DFT results

| Crystal | System | Theory | Remark | a-axis Born effective charge averaged over the F atoms [e] | bb component of the Born effective charge tensor averaged over F sites [e] | Mean Z*cc(F) [e] |
|---|---|---|---|---|---|---|
| (Sc, F) co-substituted perovskite SrZrO₃ (1 Sc on Zr sites and 1 F on O sites per 8 formula units) | zero-stress geometry in P1, lowest-energy atomic arrangement found, axes chosen so that apc ≤ bpc ≤ cpc | PBEsol on r²SCAN+rVV10 geometries | not checked against measurements | -1.31 | -1.21 | -2.30 |